Q: What does PBE+D3 give for nitrogen incorporated on the oxygen sublattice (NO) in Cu2O2Sr in I4_1/amd (25% N doping) (remark: doubtful: the moment doesn't fit the electron count, so bands are partly filled on this k-mesh)?
A: The net spin moment of the cell is 0.882 μB and the largest spin moment on one atom is 0.262 μB.

Task: estimate the PBEsol result for a neutral magnesium vacancy (VMg) (site 1 of 3) in AsMg3P in Pmm2 (30-site supercell) (remark: doubtful).
Answer: net spin moment of the cell 0.409 μB and largest spin moment on one atom 0.043 μB

Q: What does PBEsol give for a neutral gallium vacancy (VGa) in GaP (32-site supercell) (remark: doubtful: the moment doesn't fit the electron count, so bands are partly filled on this k-mesh)?
A: The net spin moment of the cell is 1.889 μB and the largest spin moment on one atom is 0.150 μB.

Task: estimate the PBEsol result for a neutral silicon vacancy (VSi) in GeO4Si in P2_1 (24-site supercell).
Answer: net spin moment of the cell 4 μB and largest spin moment on one atom 0.798 μB